When the reaction 7 Ti5Si3(s) + SiH3N(CH3)2(g) → 11/2 Ti5Si4(s) + 9/2 TiH2(s) + 2 TiC(s) + TiN(s) is calculated with r2SCAN+rVV10//rev-vdW-DF2 (remark: not checked against measurements), the electronic reaction energy ΔEr is -10.08 eV, the reaction free energy ΔG(T = 200 °C, pi = 1 bar for each gas) is -8.89 eV, the reaction free energy ΔG(T = 300 °C, pi = 1 bar for each gas) is -8.56 eV and the reaction free energy ΔG(T = 400 °C, pi = 1 bar for each gas) is -8.21 eV.
We ran DD-PBE0 on HSE06 geometries on C replacing Al next to Y replacing Al in α-Al2O3 [R-3c] (charge +2, spin 1/2, about C1 symmetry, nucleus: Y with 6 O at 2.02 to 2.38 Å, part of the defect, 4.23 Å from the atom with the most spin) and found that its Voronoi spin population of the atom is 0.001 electrons.
When the gas-phase protolysis SiCl(CH3)(NH2)2 + NH3 → SiCl(NH2)3 + CH4 is calculated with transition-state theory with Eckart tunneling on PBE0-D3(BJ)//ωB97X-D3(BJ) (remark: the same calculation in ωB97M-V missed its lab check on rates), the base-10 logarithm of the limiting high-pressure rate constant k∞ in cm³ molecule⁻¹ s⁻¹ at 100 °C is -34.9, the base-10 logarithm of the limiting high-pressure rate constant k∞ in cm³ molecule⁻¹ s⁻¹ at 200 °C is -30.8, the base-10 logarithm of the limiting high-pressure rate constant k∞ in cm³ molecule⁻¹ s⁻¹ at 300 °C is -28.0 and the base-10 logarithm of the limiting high-pressure rate constant k∞ in cm³ molecule⁻¹ s⁻¹ at 400 °C is -26.0.
When B replacing Ga next to a missing Ga atom in wurtzite GaN (q = -2, point group C1) is calculated with r²SCAN (remark: the defect has a further local mode, which wasn't calculated), the average distance between the defect B atom and 2 neighboring N atoms is 1.618 angstrom and the total spin moment m_spin is 1 Bohr magnetons.
We ran HSE06-D3(BJ)//r2SCAN+rVV10 on the reaction O-TaCl4* + H2O → O-TaCl3(OH)* + HCl (co-reactant's ligand exchange; following O-H* + TaCl5 → O-TaCl4* + HCl; the grafted Ta is bonded to one O of the surface; one surface proton has also moved) on a-Ta2O5 (4.7 OH/nm²) (A_cell = 1.27 nm²) (remark: r2SCAN+rVV10 missed its lab check on barriers; one patch of a glass that a learned potential made; the barrier may be largely the molecule's release from another site; the reference surface relaxed to a lower form) and found that its forward barrier from the adsorbed state is 0.96 eV, its transition-state energy relative to the separated reactants is 0.07 eV, its back-reaction barrier from the surface-bound products is 0.18 eV and its effective activation barrier E_eff (maximum height of any state above any preceding state, desorption included) is 1.22 eV.
We ran r2SCAN+rVV10 on the band of the wag of BH2 bonded to Si (one mode per cell) at the reacting site after the step BH3(g) → BH2* + H* (at the two atoms of one dimer (bare Si and bare Si)) on clean Si0.5Ge0.5(001)-2×1 (2.5 nm² cell) (remark: the product may have lower forms) and found that its harmonic wavenumber is 856 cm^-1 and its ν̃_harm with H replaced by ²H is 663 cm^-1.
When As on Zn's site in Zn4SeS3 [P-43m] (an ordered alloy) is calculated with r²SCAN, the QTAIM charge of the As atom with the defect in the +2 charge state is 0.88 e, the QTAIM charge of the As atom with the defect in the +1 charge state is 0.83 e, the QTAIM charge of the As atom with the defect in the 0 charge state is 0.58 e and the QTAIM charge of the As atom with the defect in the -1 charge state is 0.30 e.
We ran binary-encounter-Bethe (BEB) theory on Hartree-Fock orbitals with an ωB97M-V threshold on gaseous SbH (name: antimony monohydride) (remark: this method missed its lab check) and found that its maximum total electron-impact ionization cross section is 5.91 Å².
When hydrolysis of the Si–O bond in the SiO2 cluster model Si(OH)3-OSi(OH)2F by H2O in aqueous solution (+3 explicit H2O, pure H2O, associative) is calculated with PBE0-D3(BJ)/SMD//B3LYP-D4 (remark: this method missed its lab check), the activation free energy at 25 °C (largest rise from the reactants or any earlier minimum) is 78.2 kJ/mol and the per-bond log10 TST rate (rate in s⁻¹) in water alone at T = 25 °C is -0.9.
We ran HSE06 on r2SCAN geometries on an O atom (neighbours Ga at 2.01 Å (which has 4 O), In at 2.08 Å (3 O), In at 2.16 Å (5 O), In at 2.16 Å (5 O); 4.01 Å from the defect) at an O vacancy holding one H (charge 0; as H on metal; the missing O was bonded to 2 In, 1 Ga and 1 Zn; nearest metals Ga at 1.8 Å, In at 2.0 Å, In at 2.5 Å, Zn at 2.6 Å and In at 3.2 Å) in low-density amorphous InGaZnO4 (5.53 g/cm³) (remark: a learned potential made the glass; this form is never the stable one in HSE06) and found that its s-projected atomic spin population (PAW sphere) is 0.008 electrons and its np↑ − np↓ within the atomic PAW sphere is 0.070 electrons.
We ran rev-vdW-DF2 on r2SCAN+rVV10 geometries on a single Re atom on free-standing graphene with a double vacancy in its 555-777 reconstruction (remark: not checked against measurements) and found that its energy barrier for passing through the monolayer from the landing site is 1.89 eV.
We ran r²SCAN on Cr diffusion by exchange with a vacancy in VN [P-6m2] (replacing vanadium, with a vanadium-site vacancy as its partner) (remark: not checked against measurements; activation energies built on it missed their lab check) and found that its activation energy for migration within the (001) plane is 2.50 eV, its upper bound on the migration barrier for three-dimensional diffusion is 2.59 eV and its peak energy of the highest impurity–vacancy exchange step, measured from the most strongly bound impurity–vacancy pair is 2.50 eV.
We ran r²SCAN on an In atom (with a share of the trapped electrons; neighbours O at 2.12, 2.20 and 2.26 Å; nearest metal Ga at 2.88 Å; 1.81 Å from the defect) at an O vacancy (charge 0; the missing O was bonded to 2 In and 2 Ga; nearest metals In at 1.8 Å, Ga at 1.8 Å, In at 2.1 Å, Ga at 2.3 Å and Ga at 3.7 Å) in a-InGaO (In:Ga = 2:1) (remark: such values missed their lab check, which had only other elements; a learned potential made the glass) and found that its quadrupole coupling constant C_Q of ¹¹⁵In is -339 MHz and its EFG tensor asymmetry is 0.78.
We ran optB88-vdW//rev-vdW-DF2 on CH3CH(CH3)O adsorbed on Ti5Si3(0001) exposing both Si and Ti atoms (remark: the same calculation in rev-vdW-DF2 missed its lab check; the program warned about an electronic state) and found that its formation energy E_f with respect to gaseous CH4, H2O and H2 is -0.81 eV.
When a Zr atom (in C5H5Zr; bonded to 5 C, and to 3 O of the surface) of the adsorbed product of the step O-H* + (O)2Zr(C5H5)(NMe2)* → (O)3Zr(C5H5)* + HNMe2 (earlier: ZrCp(NMe2)3 binds at O-H and loses NMe2 as HNMe2, then the grafted group loses NMe2 as HNMe2 to another O-H) on hydroxylated monoclinic ZrO2(-111), with 4.5 bridging OH per nm² (coverage 0.75 per nm²) is calculated with r2SCAN on r2SCAN+rVV10 geometries (remark: the product may have lower forms), the Zr Bader charge (ground state) is 2.40 e, the Bader charge of Zr with the core hole (hole charge included) is 2.38 e and the adsorbate Bader electron gain in the core-hole state (overstates charge transfer) is 0.64.
We ran harmonic transition-state theory on RPBE//rev-vdW-DF2 on the reaction HF* → F* + H* on Ru/Si-terminated CsCl-type RuSi(110) precovered with 10.3 F per nm² (slab cell with a surface area of 0.97 nm²) (remark: the surface itself rearranges; the layer rearranges into a lower form than its reference; the layer has a lower arrangement that the search missed; the barrier may be too high, as the path starts above the reactants' lowest state; counts from the reactant's rearranged layer; the top may be too high, as its layer is in a higher form than the reactant's; the search may have missed a lower arrangement of the layer; may include a further rebuilding of the surface; the layer is metastable; a lower path, on which other bonds change too, may exist) and found that its log₁₀ of the forward rate constant kf (s⁻¹) at 200 °C is -6.2, its log₁₀ of the forward rate constant kf (s⁻¹) at 300 °C is -2.9 and its log₁₀ of the forward rate constant kf (s⁻¹) at 400 °C is -0.5.
When the dissociation of adsorbed Ru(CO)4 into adsorbed Ru(CO)3 and CO on the Al-terminated RuAl(100) surface precovered with 14.9 aluminum atoms per nm² (slab cell with a surface area of 1.07 nm²) is calculated with optB88-vdW//rev-vdW-DF2 (remark: the same calculation in rev-vdW-DF2 missed its lab check on clean surfaces' barriers; the layer is metastable), the activation barrier relative to the adsorbed reactant is 0.05 eV and the TS energy vs. gas-phase reactant is -3.18 eV.
When an Al atom (in C3H8AlO2; bonded to 2 O, and to 2 O of the surface) of the adsorbed product of the step O-AlMe(OiPr)* + H2O → O-Al(OH)(OiPr)* + CH4 (earlier: AlMe2(OiPr) monomer binds at O-H and loses Me as CH4) on hydroxyl-terminated hexagonal La2O3(0001) with a surface OH density of 10.0 nm⁻² (adsorbed at an areal density of 0.83/nm²) is calculated with HSE06 ΔSCF on r2SCAN+rVV10 geometries (remark: its lab check passed, but had no case like this; one of several forms of this termination; the surface is metastable, as it has a lower form; its calibration, in a metal, may not carry over; the product may have lower forms; a little less sure, as it converged slowly), the Al 2p3/2 BE (vs. E_vac of the adsorbate-free surface, one-point calibration to experiment) is 77.18 eV.
When the surface step CH3OH* → CH3* + OH* on Ru (10-15) precovered by 1.8 (Cp) per nm² (slab cell with a surface area of 1.69 nm²) is calculated with rev-vdW-DF2 (remark: not checked against measurements), the surface reaction energy ΔE, each adsorbate in its own cell is -1.68 eV.
We ran rev-vdW-DF2 on an ordered monolayer of the phosphonic acid C11H23O3P (R-PO(OH)2 → RPO3H* + ½ H2, R = undec-10-enyl) on clean Ir(111) single-crystal surface (surface density 4.49 molecules per nm², 2 in each cell) (remark: not checked against measurements) and found that its work function of the bare surface is 5.78 eV.
We ran PBE0-D3(BJ) on r2SCAN+rVV10 geometries on one triplet O2 molecule in GeO2 glass (most favorable site in one cell, center to nearest glass atom 2.76 Å before insertion, shortest contact after insertion 2.87 Å for O–O) (remark: not checked against measurements; a learned potential made the glass; the search can miss sites where the gas takes an electron or reacts) and found that its E_sol (vs. free gas, < 0 if bound) is -0.15 eV.
When interstitial O (1.8 Å into the amorphous HfO2 from the electrode's outer plane; nearest its centre are O at 0.0 Å, Al at 1.8 Å and Hf at 2.0 Å) in a stack of amorphous HfO2 layer between (001)-oriented Ti3AlC electrodes is calculated with PBEsol on r2SCAN geometries (remark: atoms' shifts narrowly missed their lab check; one small model of the interface; the stack's own moments are left out), the O 1s ΔBE due to the defect (initial state, single atom, r = 3.2 Å from the defect centre) is -0.03 eV, the O 1s ΔBE due to the defect (initial state, single atom, r = 3.4 Å from the defect centre) is 0.29 eV, the Ti 2p ΔBE due to the defect (initial state, single atom, r = 3.4 Å from the defect centre) is -0.05 eV, the O 1s ΔBE due to the defect (initial state, single atom, r = 3.5 Å from the defect centre) is 0.01 eV, the Ti 2p ΔBE due to the defect (initial state, single atom, r = 3.5 Å from the defect centre) is -0.03 eV and the O 1s ΔBE due to the defect (initial state, single atom, r = 3.6 Å from the defect centre) is -0.02 eV.
When K migration by the vacancy mechanism in HfN [Fm-3m] (on Hf's site, paired with a vacancy of Hf) is calculated with PBEsol on r2SCAN geometries (remark: the same calculation in r2SCAN missed its lab check), the Ea for diffusion at constant cv is 4.50 eV.
When Fe replacing Y in cubic Y2O3 (6-coordinate Y site, mean Y–O bond length 2.28 Å, spin-only moments 5 μB (charge 0) and 4 μB (charge -1)) is calculated with HISS (remark: such values missed their lab check), the vertical emission energy for radiative electron capture at charge state 0 is 1.50 eV and the Franck-Condon photoionization energy for electron release from charge -1 is 4.20 eV.
We ran r²SCAN on a Ga atom (with a share of the trapped electrons; neighbours O at 1.88, 1.90 and 1.93 Å; nearest metal Ga at 2.59 Å; 1.49 Å from the defect) at an O vacancy with one H 2.8 Å away (charge -1; as H on metal; the missing O was bonded to 2 Ga and 1 Zn; the metals nearest to the vacant site are Ga at 1.5 Å, Ga at 1.5 Å, Zn at 2.6 Å, Ga at 3.5 Å and Zn at 3.5 Å) in a-GaZnO (Ga:Zn = 2:1) (remark: a learned potential made the glass; metals trap two of the electrons) and found that its sphere-projected s population difference for the same atom (defective minus defect-free) is 0.09.
We ran TASK on substitutional In on an Hf site near the amorphous HfO2/amorphous InGaZn4O7 interface (interface 2, depth 0.6 Å into a-HfO2, 7 oxygen neighbors) (remark: one site in one model; a metastable level in HSE06; not converged with the cell's size; the same calculation in HSE06 missed its lab check) and found that its Et − Ev (0/-1), a-InGaZn4O7 is 0.15 eV.
We ran LAK on r2SCAN geometries on an O atom (bonded to 2 In and 1 Ga; 2.79 Å from the defect) at an O vacancy holding two H (charge 0; as two H on metals; the missing O was bonded to 1 In and 2 Ga; nearest metals Ga at 2.0 Å, Ga at 2.2 Å, In at 2.3 Å, Ga at 2.8 Å and Ga at 3.5 Å) in a-InGaO (In:Ga = 1:2) (remark: such values missed their lab check; a learned potential made the glass) and found that its C_Q(¹⁷O) is 4.29 MHz.
We ran r²SCAN on a Ga atom (bonded to 5 O; 3.75 Å from the defect) at an O vacancy holding one H (charge +1; as H on metal; the missing O was bonded to 1 Ga and 3 Zn; nearest metals Zn at 1.9 Å, Ga at 2.0 Å, Zn at 2.0 Å, Zn at 2.4 Å and Zn at 3.1 Å) in a-GaZnO (Ga:Zn = 1:5) (remark: such values missed their lab check; a learned potential made the glass) and found that its ⁷¹Ga C_Q is 9.1 MHz and its EFG tensor asymmetry is 0.52.
When an interstitial N2 molecule in 1:1:2 amorphous In-Ga-Zn oxide (ratio In:Ga:Zn) (mean across sites adjacent to voids) is calculated with r2SCAN + transition-state theory (remark: a learned potential made the glass; not checked against measurements; a lower hop is often missed; one hop doesn't show how mobile it is), the log10(Γ/s⁻¹) for N2 site-to-site hopping via the lowest barrier, q = 0, T = 100 °C is -12.6, the log10(Γ/s⁻¹) for N2 site-to-site hopping via the lowest barrier, q = 0, T = 250 °C is -5.3 and the log10(Γ/s⁻¹) for N2 site-to-site hopping via the lowest barrier, q = 0, T = 400 °C is -1.3.
When a missing Al atom next to H at an interstitial site in B3 AlAs (charge 0, C3v symmetry, local vibrational mode: the highest of 2, mainly a stretch of As-H) is calculated with r²SCAN (remark: the ground state's spin is unsure), the fractional contribution of the defect's hydrogen atom to the kinetic energy of the mode is 0.99 and the angular deviation from ⟨111⟩ of the motion of the hydrogen atom in the defect is 0 °.
When the Bi–vacancy pair (E center) in diamond cubic Si [Fd-3m] (charge 0, spin 1/2, about Cs symmetry, nucleus: Si with 4 Si at 2.36 Å, 3.83 Å from the atom with the most spin, mean of 2 alike) is calculated with DD-PBE0 on HSE06 geometries (remark: the ground state is unsure; may be spin-contaminated; the isotropic part lacks core polarization), the isotropic part of the ²⁹Si hyperfine tensor is -20.3 MHz and the ²⁹Si anisotropic HFCC A_aniso (A∥ = A_iso + 2A_aniso) is -4.14 MHz.
When Mo3Si [Pm-3n] (Cr3Si-type structure, in shear on (011) along [100], other stresses relaxed) is calculated with r²SCAN, the relative volume change at 21% shear strain is 1.7 % and the relative volume change at 24.5% shear strain is 2.3 %.